(10-11) rhombohedral IrPt2Sn4 surface [No. 166], 10.9 Å thick by rev-vdW-DF2 → work function 4.40 eV
cubic tungsten dioxide (WO2) [No. 225], (110) facet, 3.5 Å thick by OFR2 → work function 3.77 eV; vs experimental value: WO2 (P21/c): work function 4.95 eV
NbAu2 [Cmcm], (001) surface, 7.2 Å film by r2SCAN → work function 4.88 eV
(10-10) trigonal CoIr surface [No. 164], 6.9 Å thick by r2SCAN → work function 5.10 eV
CuGaMn, (11-20) surface slab, t ≈ 8 Å, outermost Cu atoms replaced with Ni by r2SCAN → work function 4.55 eV
(110) monoclinic CNbTa3 surface [No. 12], 12.5 Å thick by HSE12s → work function 3.47 eV
(100) monoclinic BCaIr surface [No. 12], 7.0 Å thick by PBEsol → work function 4.20 eV
(100) tetragonal CaGe6Ni4 surface [No. 121], 9.4 Å thick by r2SCAN+SOC → work function 4.46 eV
TeSe2, Ga substituting for Te in a sheet, 1 in 16 by HSE06 → work function 6.02 eV
(110) tetragonal NbRu2V surface [No. 123], 4.1 Å thick by LDA → work function 4.41 eV
Pd4Au2Cu5 [C2/m], (100) surface, 19.2 Å film by OFR2 → work function 4.67 eV
(110) tetragonal CrMo3Nb4 surface [No. 123], 11.2 Å thick by PBEsol → work function 4.57 eV
(110) tetragonal Al2Sc3Zn surface [No. 123], 9.3 Å thick by HSE06 → work function 3.76 eV
(10-10) trigonal Mo3Nb4V2 surface [No. 164], 15.5 Å thick by PBEsol → work function 3.98 eV
TiMnRhGe [F-43m], (110) surface, 12.6 Å film by BLYP → work function 3.76 eV
Sr2Ag2In [C2/c], (100) surface, 5.1 Å film by HSE06 → work function 2.39 eV